Simulation summary

C4CrHfZr2 [C2/m, #12]
functional: MACE-MPA-0 (machine-learned potential)
formation enthalpy: -0.55 eV atom⁻¹

BiHfO6Sr2 [P2_1/c, #14]
functional: r2SCAN
formation enthalpy: -2.83 eV atom⁻¹